DFT results

Compound & Symmetry & Theory & Result & lab value \\
\hline
Ga2AlAsTe3 & Cm & r²SCAN+rVV10 & crystal density 5.18 g/cc; energy above the convex hull of competing phases 37 meV/atom; cohesive energy (E_coh) 3.31 eV per atom & - \\
Sn7GeO16 & C2 & r²SCANh & crystal density 7.05 g/cc; energy above the convex hull of competing phases 37 meV/atom & - \\
Ho4Ni3Zn & Pmm2 & r2SCAN meta-GGA & crystal density 9.35 g/cc; energy above the convex hull of competing phases 13 meV/atom; D(E_F) 0.60 per eV per atom & - \\
Fe₂Ga & #62 & r2SCAN meta-GGA & crystal density 8.08 g/cc; energy above the convex hull of competing phases 26 meV/atom; cohesive energy (E_coh) 4.15 eV per atom; D(E_F) 0.41 per eV per atom & - \\
ThTcGe2 & Pnma & r²SCAN+rVV10 & crystal density 9.85 g/cc; energy above the convex hull of competing phases 38 meV/atom; cohesive energy (E_coh) 5.87 eV per atom; D(E_F) 0.71 per eV per atom & - \\
In₂S₄Sc & #74 & r²SCAN+rVV10 & crystal density 4.15 g/cc; energy above the convex hull of competing phases 83 meV/atom; cohesive energy (E_coh) 4.29 eV per atom; D(E_F) 0.39 per eV per atom & - \\
1T-TiSe2 & P-3m1 & optB86b-vdW & crystal density 5.30 g/cc; D(E_F) 0.316 per eV per atom & density = 5.26 g/cm³ (hexagonal) \\
TmPd6Si4 & P-6m2 & r2SCAN meta-GGA & crystal density 9.15 g/cc; energy above the convex hull of competing phases 11 meV/atom; D(E_F) 0.35 per eV per atom & - \\
lead oxalate (PbC₂O₄) & #15 & r²SCAN+rVV10 & crystal density 5.43 g/cc; energy above the convex hull of competing phases 72 meV/atom; cohesive energy (E_coh) 5.59 eV per atom & - \\
Ir₃Nb₂Ru & #65 & r2SCAN meta-GGA & crystal density 15.78 g/cc; energy above the convex hull of competing phases -33 meV/atom; cohesive energy (E_coh) 7.35 eV per atom; D(E_F) 0.41 per eV per atom & - \\
B2 InLa & - & r2SCAN meta-GGA & crystal density 6.80 g/cc; energy above the convex hull of competing phases 19 meV/atom; cohesive energy (E_coh) 3.81 eV per atom; D(E_F) 0.42 per eV per atom & - \\
BHo & #166 & r²SCAN+D4 & crystal density 8.85 g/cc; energy above the convex hull of competing phases 56 meV/atom; D(E_F) 0.60 per eV per atom & - \\
ErCoSi & Pnma & r2SCAN meta-GGA & crystal density 8.68 g/cc; energy above the convex hull of competing phases 26 meV/atom; D(E_F) 0.65 per eV per atom & - \\
B₄Co₄LuZr & #123 & r2SCAN meta-GGA & crystal density 8.51 g/cc; energy above the convex hull of competing phases 22 meV/atom; cohesive energy (E_coh) 5.94 eV per atom; D(E_F) 0.46 per eV per atom & - \\
GeO₄Ti & #109 & r²SCAN+rVV10 & crystal density 5.20 g/cc; energy above the convex hull of competing phases 48 meV/atom; cohesive energy (E_coh) 5.99 eV per atom & - \\
As₂CeNi₂ & #129 & r2SCAN meta-GGA & crystal density 8.17 g/cc; energy above the convex hull of competing phases -28 meV/atom; cohesive energy (E_coh) 4.71 eV per atom; D(E_F) 0.63 per eV per atom & - \\